Simulation summary

Cs3LiMgSe2I2 (I-4m2), carriers: electrons, per-atom: 0.1
functional: PBEsol
superconducting transition temperature at a doping of 0.1 electrons per atom: 1.1 K
superconducting critical temperature T_c at an electron doping of 0.1 per atom (anisotropic theory): 2.0 K
electron-phonon coupling constant λ at a doping of 0.1 electrons per atom: 0.54
Allen-Dynes logarithmic average frequency ω_ln for n-type doping of 0.1 carriers per atom: 6.9 meV

Y2S3 (No. 62), carriers: electrons, per-atom: 0.1
functional: PBEsol
superconducting transition temperature at a doping of 0.1 electrons per atom: 9.7 K
superconducting critical temperature T_c at an electron doping of 0.1 per atom (anisotropic theory): 10.5 K
electron-phonon coupling constant λ at a doping of 0.1 electrons per atom: 0.88
Allen-Dynes logarithmic average frequency ω_ln for n-type doping of 0.1 carriers per atom: 15.0 meV